Simulation summary

According to r²SCAN, SnSrP in P4/nmm has a share of sunlight that a flat surface absorbs of 56 %, a plasmonic quality −ε1/ε2 at 532 nm of 0.00, a reflectance at 532 nm of 39 %, a transmittance of daylight through a film 10 nm thick of 43 % and a contrast of the reflectance between polarisations at 532 nm of 9 points.
According to r2SCAN+rVV10, indium antimony telluride in I4/mmm has a share of sunlight that a flat surface absorbs of 41 %, a plasmonic quality −ε1/ε2 at 633 nm of 0.00, a reflectance at 633 nm of 51 %, a transmittance of daylight through a film 10 nm thick of 17 %, a contrast of the reflectance between polarisations at 633 nm of 5 points and a ratio of the second-greatest to the greatest of the three principal plasma energies of 1.
According to r²SCAN, AlAgMg in Imma has a share of sunlight that a flat surface absorbs of 28 %, a plasmonic quality −ε1/ε2 at 250 nm of 1.99, a reflectance at 250 nm of 71 %, a transmittance of daylight through a film 10 nm thick of 14 % and a contrast of the reflectance between polarisations at 250 nm of 10 points.
At the r2SCAN+rVV10 level, Cd7Sb2 in R-3m shows a share of sunlight that a flat surface absorbs of 18 %, a plasmonic quality −ε1/ε2 at 633 nm of 1.42, a reflectance at 633 nm of 82 %, a transmittance of daylight through a film 10 nm thick of 18 %, a contrast of the reflectance between polarisations at 633 nm of 5 points and a mean ε2 of the transitions between bands from 800 to 2500 nm of 76.2.
According to r²SCAN, cubic Laves phase Pt2Ca has a share of sunlight that a flat surface absorbs of 37 %, a plasmonic quality −ε1/ε2 at 633 nm of 0.39, a reflectance at 633 nm of 59 % and a transmittance of daylight through a film 10 nm thick of 28 %.
According to r²SCAN, LiTlSb2 in P4/mmm has a share of sunlight that a flat surface absorbs of 30 %, a plasmonic quality −ε1/ε2 at 350 nm of 0.84, a reflectance at 350 nm of 70 %, a transmittance of daylight through a film 10 nm thick of 26 % and a contrast of the reflectance between polarisations at 350 nm of 18 points.
At the r2SCAN+rVV10 level, AlRuReZr in F-43m shows a share of sunlight that a flat surface absorbs of 42 %, a plasmonic quality −ε1/ε2 at 633 nm of 0.00, a reflectance at 633 nm of 37 %, a transmittance of daylight through a film 10 nm thick of 28 %, a contrast of the reflectance between polarisations at 633 nm of 0 points and a mean ε2 of the transitions between bands from 800 to 2500 nm of 34.5.
At the r²SCAN level, Sn2GaNb5 in I4/mcm shows a share of sunlight that a flat surface absorbs of 43 %, a plasmonic quality −ε1/ε2 at 633 nm of 0.00, a reflectance at 633 nm of 54 %, a contrast of the reflectance between polarisations at 633 nm of 2 points and a ratio of the second-greatest to the greatest of the three principal plasma energies of 0.66.
According to r2SCAN+rVV10, IrTh5Te4 in C2/m has a share of sunlight that a flat surface absorbs of 52 %, a ratio of the second-greatest to the greatest of the three principal plasma energies of 0.78 and a mean absorption of a small sphere in water from 400 to 700 nm of 17.7 μm² per μm³.
According to r²SCAN, Th2CSb in R-3m has a share of sunlight that a flat surface absorbs of 54 %, a plasmonic quality −ε1/ε2 at 633 nm of 0.06, a reflectance at 633 nm of 50 % and a transmittance of daylight through a film 10 nm thick of 42 %.
At the r²SCAN level, silver monoxide in P6_222 shows a share of sunlight that a flat surface absorbs of 50 % and a transmittance of daylight through a film 200 nm thick of 0.0 %.
According to r²SCAN, In9Pt13 in C2/m has a share of sunlight that a flat surface absorbs of 39 %, a plasmonic quality −ε1/ε2 at 633 nm of 0.30, a reflectance at 633 nm of 59 %, a transmittance of daylight through a film 10 nm thick of 30 %, a contrast of the reflectance between polarisations at 633 nm of 7 points and a ratio of the second-greatest to the greatest of the three principal plasma energies of 0.86.
According to r2SCAN+rVV10, Pd6TlTe2 in I4mm has a share of sunlight that a flat surface absorbs of 37 %, a plasmonic quality −ε1/ε2 at 633 nm of 0.35, a reflectance at 633 nm of 62 %, a transmittance of daylight through a film 10 nm thick of 23 % and a contrast of the reflectance between polarisations at 633 nm of 6 points.
At the r2SCAN+rVV10 level, TlY2C in P6_3/mmc shows a share of sunlight that a flat surface absorbs of 50 %, a plasmonic quality −ε1/ε2 at 633 nm of 0.00, a reflectance at 633 nm of 50 %, a transmittance of daylight through a film 10 nm thick of 39 % and a contrast of the reflectance between polarisations at 633 nm of 14 points.
At the r²SCAN level, BaPd3P in P4/nmm shows a share of sunlight that a flat surface absorbs of 53 %, a plasmonic quality −ε1/ε2 at 633 nm of 0.00, a reflectance at 633 nm of 49 %, a transmittance of daylight through a film 10 nm thick of 30 %, a contrast of the reflectance between polarisations at 633 nm of 9 points and a ratio of the second-greatest to the greatest of the three principal plasma energies of 1.
At the r²SCAN level, B19 TiPd in Pmma shows a share of sunlight that a flat surface absorbs of 40 %, a plasmonic quality −ε1/ε2 at 633 nm of 0.02, a reflectance at 633 nm of 49 %, a transmittance of daylight through a film 10 nm thick of 29 %, a contrast of the reflectance between polarisations at 633 nm of 9 points and a ratio of the second-greatest to the greatest of the three principal plasma energies of 0.97.
According to GGA-PBEsol, WTaB3 in Cmcm (wavelength: 450, thickness: 10) has a share of sunlight that a flat surface absorbs of 31 %, a transmittance of daylight through a film 10 nm thick of 18 %, a width of the hyperbolic range of photon energy of 0.00 eV and a contrast of the reflectance between polarisations at 450 nm of 5 points.
According to r²SCAN, NiThSi in P6_3/mmc has a share of sunlight that a flat surface absorbs of 47 %, a plasmonic quality −ε1/ε2 at 633 nm of 0.00, a reflectance at 633 nm of 49 %, a contrast of the reflectance between polarisations at 633 nm of 1 points and a ratio of the second-greatest to the greatest of the three principal plasma energies of 1.
According to r2SCAN+rVV10, Zr2CCl2 in P-3m1 has a share of sunlight that a flat surface absorbs of 51 %, a plasmonic quality −ε1/ε2 at 1550 nm of 0.45, a reflectance at 1550 nm of 60 % and a contrast of the reflectance between polarisations at 1550 nm of 53 points.
According to r²SCAN, ThBiTe in P4/nmm has a share of sunlight that a flat surface absorbs of 52 %, a plasmonic quality −ε1/ε2 at 633 nm of 0.00, a reflectance at 633 nm of 35 % and a transmittance of daylight through a film 10 nm thick of 38 %.
At the r2SCAN+rVV10 level, Ta2Te in P4/nmm shows a share of sunlight that a flat surface absorbs of 48 %, a plasmonic quality −ε1/ε2 at 633 nm of 0.00, a reflectance at 633 nm of 53 %, a transmittance of daylight through a film 10 nm thick of 22 % and a contrast of the reflectance between polarisations at 633 nm of 5 points.
At the r²SCAN level, Ti2GaN in P63/mmc shows a share of sunlight that a flat surface absorbs of 45 %, a plasmonic quality −ε1/ε2 at 633 nm of 0.00, a reflectance at 633 nm of 51 %, a transmittance of daylight through a film 10 nm thick of 19 %, a contrast of the reflectance between polarisations at 633 nm of 6 points and a ratio of the second-greatest to the greatest of the three principal plasma energies of 1.
At the r2SCAN+rVV10 level, Ga4Ni3Na6K2 in P-3m1 shows a share of sunlight that a flat surface absorbs of 26 %, a plasmonic quality −ε1/ε2 at 555 nm of 1.55, a reflectance at 555 nm of 65 %, a transmittance of daylight through a film 10 nm thick of 69 %, a contrast of the reflectance between polarisations at 555 nm of 0 points and a ratio of the second-greatest to the greatest of the three principal plasma energies of 1.
According to r²SCAN, Au2Sb4Te3 in P-3m1 has a share of sunlight that a flat surface absorbs of 15 %, a plasmonic quality −ε1/ε2 at 633 nm of 1.66, a reflectance at 633 nm of 85 %, a transmittance of daylight through a film 10 nm thick of 15 %, a contrast of the reflectance between polarisations at 633 nm of 6 points and a mean ε2 of the transitions between bands from 800 to 2500 nm of 117.1.